Calculated properties

At the RPBE level, C14 Laves phase Fe2Nb (P63/mmc, #194) (-1% biaxial strain in the (0001) plane) shows a net magnetization of 0.80 Bohr magnetons per atom.